DFT (r2SCAN) run on baddeleyite-type hafnium oxide, Sr dopant on a Hf site complexed with an O vacancy, O site with Hf coordination number 3 and average bond distance 2.08 Å, supercell moment 0 μB for charge 0, 1 μB for charge -1 (remark: the host also self-traps holes; such values missed their lab check) finished: spectral width of the emission at T = 0 K (h⁺ capture, initial q = -1) = 0.51 eV